Formula & System & Functional & Remark & Mean harmonic wavenumber weighted by IR intensity [cm⁻¹] \\
\hline
SiO$_2$(101) (α-cristobalite, 4.9 single silanols/nm²) & band of the O-H stretch of weakly hydrogen-bonded OH bonded to Si (4 modes per cell) at the reacting site before the step O-MoOCl3* + H2O → O-MoOCl2(OH)* + HCl (earlier: MoOCl4 binds at O-H and loses Cl as HCl), cell area 1.6 nm² & PBEsol & such values missed their lab check in r2SCAN+rVV10 & 3593 \\